Bi2YO3Cl3 (space group P21/m) by r²SCAN+D4 -> lowest optical vibration at Γ 59 cm⁻¹, highest vibration at Γ, with the longitudinal shift 565 cm⁻¹, least principal static permittivity 9.83